First-principles data

Zr6BiSb [Pm-3]
functional: HSE06
electronic density of states near the Fermi level (within about 0.4 eV): 1.063 states/eV per atom

InAl3As2Sb2 [R3m, no. 160], (11-20) face, 4.3 Å film
functional: HSE06
calculated minimum direct band gap: 2.341 eV